Computed values

Q: What does r2SCAN+rVV10 give for the reaction Si-H* + Ni(iPr-amd)2 → Si-Ni(iPr-amd)* + HiPr-amd (ligand exchange on a hydrogen-ended surface; iPr-amd = N,N'-diisopropylacetamidinato) on Si(100)-(2×1)-H with singly H-terminated dimer atoms (1.18 nm² cell) (remark: not checked against measurements)?
A: The adsorption energy before reaction (negative if bound) is -1.07 eV, the reaction energy (from the separated reactants to the separated products) is -0.43 eV, the reaction energy (from the separated reactants to the separated products, at the best site found) is -0.54 eV, the reaction energy (from the separated reactants to the adsorbed products, before desorption) is -1.30 eV and the desorption energy of the gaseous product is 0.88 eV.

Q: What does DFT-r2SCAN give for a Hf-on-Al substitution (Hf$_\text{Al}$) in Al$_3$Nb (I4/mmm) (the lowest of the inequivalent sites, rich limits set by the pure elements or spontaneous vacancies, ignoring other compounds) (remark: not checked against measurements)?
A: The solution energy (Nb-rich, Hf from bulk Hf) is 0.27 eV and the solution energy (Al-rich, Hf from bulk Hf) is 0.91 eV.

Q: What does ωB97M-V/SMD//B3LYP-D4 give for the oxidation of the Si–Ge bond in the SiGe cluster model Si(GeH$_3$)(OH)$_2$-GeH$_3$ by HO$_2$⁻ in water (no further explicit waters, etchant at 1 mol/L, multistep oxidation) (remark: this method missed its lab check; with so few waters the barrier may be far off; ωB97M-V's barriers for Ge and SiGe are far above those from measured etch rates)?
A: The Gibbs energy barrier at 25 °C (largest rise from the reactants or any minimum reached first) is 30.7 kJ/mol and the log10 of the Eyring rate per bond in s⁻¹ (25 °C, 1 mol/L of etchant) is 7.4.

Q: What does rev-vdW-DF2 give for the reaction Ni(dmap)2* → Ni(CH3N(CH3)CH2C(CH3)O)(dmap)* + H* on Ni/Si-terminated NiSi(111) precovered with 3.9 I per nm² (1.54 nm² cell, dmap: 1-dimethylamino-2-propoxide) (remark: this method missed its lab check on clean surfaces' barriers; the saddle has no imaginary mode on a rigid slab)?
A: The activation barrier from the adsorbed reactant is 2.22 eV.

Task: estimate the transition-state theory on HSE06-D3(BJ)//r2SCAN+rVV10 with a ωB97M-V cluster correction result for the etch step (*O)3Si(SH) + H2O(g) → (*O)2Si(OH)(SH) + *OH (H2O breaking the Si-O back bond) on hydroxylated α-cristobalite SiO$_2$(101) (4.9 OH/nm², single silanols) (1.63 nm² cell) (remark: r2SCAN+rVV10 missed its lab check on barriers).
Answer: log10 of the rate constant of crossing the barrier in s⁻¹ (from the adsorbed state, 25 °C) -21.4, log10 of the rate constant of crossing the barrier in s⁻¹ (from the adsorbed state, 250 °C) -7.0 and log10 of the rate constant of crossing the barrier in s⁻¹ (from the adsorbed state, 600 °C) 0.6

Q: What does HSE06-D3(BJ)//r2SCAN+rVV10 with a ωB97M-V cluster correction give for the etch step (*Ge)(*GeH)GeF2 → the surface without it + GeF2(g) (GeF2 leaving; once the site has reacted with 1 HF) on Ge(110):H (1 H per top Ge) (1.36 nm² cell) (remark: r2SCAN+rVV10 missed its lab check on barriers)?
A: The activation barrier is 1.74 eV and the reverse barrier (from the adsorbed products) is 0.98 eV.

Task: estimate the rev-vdW-DF2 on r2SCAN+rVV10 geometries result for the reaction Si-O + NH3 → Si-NH2 + H-O of one molecule with one Si-O bond in amorphous Y2Si2O7 (at one 1.61 Å bond picked for a low transition state, with the attacked Si bonded to 4 O, and the leaving O to 1 Si and 2 Y at angles of 120° and 130° to the bond) (remark: barely checked against measurements; a learned potential made the glass; other bonds change too; probably about 0.2 eV too low, to judge by coupled cluster on molecules; the search is unsure in glasses with a metal; the attacked bond doesn't fully break; a higher saddle may lie on the way).
Answer: transition-state energy (relative to the free gas and the empty glass) 0.78 eV

Task: estimate the PW6B95-D3(BJ)//ωB97X-D3(BJ) result for SiCl$_3$CH$_3$ + HCl → SiCl$_4$ + CH$_4$ (gas-phase protonolysis) (remark: the same calculation in ωB97M-V missed its lab check on activation energies).
Answer: activation enthalpy at 298 K (from separated reactants, singlet path) 204.6 kJ/mol

Q: What does r2SCAN+rVV10 give for the reaction Cu(Me2amd)* + Cl* → Cu vacancy + CuCl(Me2amd)(g) (Me2amd = N,N'-dimethylacetamidinate) at a top Cu atom (originally bonded to 4 Cl) on CuCl$_2$ surface with (001) orientation (1.67 nm² cell) (remark: not checked against measurements; a ligand is more a radical than an anion; a lower magnetic state may exist)?
A: The desorption energy of the etch product is 2.22 eV.

Q: What does r2SCAN+rVV10 give for the band of the antisymmetric Sn-O stretch of O bonded to Hf and three Sn (the higher in wavenumber of 2 such; one mode per cell) at the reacting site after the step HfCl4 → HfCl3* + Cl* on bare SnO$_2$(110) in the rutile structure (1.3 nm² cell) (remark: such values missed their lab check in r2SCAN+rVV10; the product may have lower forms; less sure, as it couples to atoms that were held)?
A: The harmonic wavenumber is 602 cm-1.

Task: estimate the PBEsol ΔSCF on r2SCAN geometries result for a Sc–N defect pair (Sc$_\text{Mg}$–N$_\text{O}$) in B1 MgO (charge 0, atom: N with 1 Sc at 2.00 Å and 5 Mg at 2.10 Å, part of the defect) (remark: such values missed their lab check).
Answer: core-level N 1s binding-energy shift (relative to N on O's site at charge -1) 1.05 eV

Q: What does LAK with a full core hole on r2SCAN geometries give for an O atom (neighbours Zn at 1.94 Å (which has 4 O), Zn at 1.97 Å (4 O), Zn at 2.07 Å (4 O), In at 2.14 Å (6 O)) in amorphous indium zinc oxide with an atomic In:Zn ratio of 1:2 (defect-free, quenched sample 2, 1 eV broadening, energy scale calibrated to ZnO's measured peak) (remark: not checked against measurements; a learned potential made the glass)?
A: The peak cross-section of the O K-edge absorption (1st of 3 peaks) is 1.24 Mb, the peak cross-section of the O K-edge absorption (2nd of 3 peaks) is 0.86 Mb and the peak cross-section of the O K-edge absorption (3rd of 3 peaks) is 0.44 Mb.

Task: estimate the r2SCAN+rVV10 result for the band of the O-H stretch of hydrogen-bonded OH bonded to two Zr (2 modes per cell) at the reacting site before the step O-H* + HfCl4 → O-HfCl3* + HCl on hydroxylated m-ZrO$_2$(001) (7.5 μ-OH per nm²) (1.1 nm² cell).
Answer: mean length of the stretching bonds 0.976 Å, Cartesian force constant between the bond's two atoms (along the bond) 42.8 eV/Å² and hydrogen-bond length from H to O 2.06 Å

Task: estimate the DFT-r2SCAN result for interstitial H near the interface of nitrided SiO2 on 4H-SiC(11-20) (0.2 Å into the 4H-SiC from interface 1, bonded to 1 N at charge +1, bonded to 1 Si at charge -1) (remark: one site in one model; a metastable level in HSE06; the same calculation in HSE06 missed its lab check).
Answer: transition level above valence band of 4H-SiC (0/-1) 0.84 eV

Q: What does HSE06 on r2SCAN geometries give for F-43m CdTe containing 9.0×10²⁰ cm⁻³ of P_Te defects (6.25% of Te sites) (periodic array of neutral dopants, at the undoped r2SCAN+rVV10 lattice, no spin-orbit coupling) (remark: not checked against measurements)?
A: The dopant scattering potential for holes (rms matrix element times cell volume, between states 0.68 Å⁻¹ apart and 0.19 eV from the band edge) is 60 eV Å³.

Task: estimate the B3LYP-D4/C-PCM with 12 explicit outer waters result for [Pb(H$_2$PO$_4$)$_2$(H$_2$O)$_3$] (solvent: water) (roughly square pyramidal, singlet, ligand bound by 2 phosphoryl O, protonated at phosphoryl O ×4; ligand, in any protonation state: phosphate).
Answer: mean bond length from Pb to the ligand's phosphoryl O 2.431 Å, mean bond length from Pb to water 2.682 Å, number of hydrogen bonds donated to the outer waters 5 and number of hydrogen bonds accepted from the outer waters 7